Calculated properties

We ran r2SCAN+D3(BJ) on InMg$_{2}$NaSe$_{4}$ in No. 121 and found that its volume is 27.8 Å^3/atom.
We ran r2SCAN on NiIr$_{4}$ in No. 166 and found that its volume is 13.6 Å^3/atom.